DFT results

With HSE06, we obtain for Sb2O3 (Pmn21) a calculated band gap of 3.71 eV. Experimentally, Sb2O3 (phase not stated) has a band gap of 4.2 eV.
Calculations on Li$_{2}$CaTe$_{2}$ (P$\bar{3}$m1) with HSE06 yield a calculated band gap of 3.19 eV.
With r2SCAN, we obtain for Tl2SnS2 (Fddd) a calculated band gap of 0.07 eV.
Calculations on Na$_{3}$Sc(BO$_{3}$)$_{2}$ (P312) with r2SCAN yield a calculated band gap of 3.86 eV.
With HSE06, we obtain for ZrB$_{2}$O$_{4}$F$_{2}$ (Amm2) a calculated band gap of 5.20 eV.
Calculations on LiCuO (I4/mmm) with r2SCAN+U yield a calculated band gap of 1.49 eV.
Calculations on BiAcSb2O8 (C2, no. 5) with G0W0 with spin-orbit coupling yield a calculated band gap of 4.52 eV.
With r2SCAN, we obtain for Ra$_{3}$Pd$_{2}$Hg$_{4}$ (P$\bar{6}$2m) a calculated band gap of 0.00 eV.
With HSE06, we obtain for BaZrB$_{2}$O$_{6}$ (Pmn2$_{1}$) a calculated band gap of 6.00 eV.
Calculations on MgBe$_{4}$S$_{5}$ (I$\bar{4}$) with HSE06 yield a calculated band gap of 4.24 eV.
With HSE06, we obtain for BeAl2O4 (Pnma) a calculated band gap of 8.33 eV. When it is measured, the band gap is 9.0 eV (approximate value).
With GW (G0W0@r2SCAN), we obtain for SnGeO$_{3}$ (R$\bar{3}$) (start: r²SCAN) a calculated band gap of 4.05 eV.